DFT results

Calculations on B3-type ZnO:Zr with cation-site occupancies of 4.17% Zr and 4.17% compensating vacancies (zero external stress, random alloy modelled by one Zn₄₄Zr₂O₄₈ SQS) with HSE06 on r2SCAN+rVV10 geometries (remark: not checked against measurements) yield a total energy relative to the wurtzite structure of 9.6 meV per formula unit.

With r2SCAN+rVV10, we obtain for ZnO:Na,B (4.17 and 4.17 cat%, respectively), layered hexagonal structure with the layers fixed flat (zero external stress, random alloy modelled by one Zn₄₄Na₂B₂O₄₈ SQS) (remark: not checked against measurements) a total energy relative to the wurtzite structure of 123.8 meV per formula unit.

With r2SCAN+rVV10, we obtain for layered hexagonal (held flat) AlN with Mg on 25% of the cation sites and Zr on 25% of the cation sites, with the dopants filling adjacent basal planes in turn (fully relaxed Al₂₄Mg₁₂Zr₁₂N₄₈ supercell) (remark: not checked against measurements) a total energy relative to the wurtzite structure of 22.7 meV per formula unit.

With DFT-r2SCAN, we obtain for zinc blende GaN with Mg on 25% of the cation sites and Sn on 25% of the cation sites (stress-free, one quasi-random Ga24Mg12Sn12N48 cell) (remark: not checked against measurements) a total energy relative to the wurtzite structure of 19.2 meV per formula unit.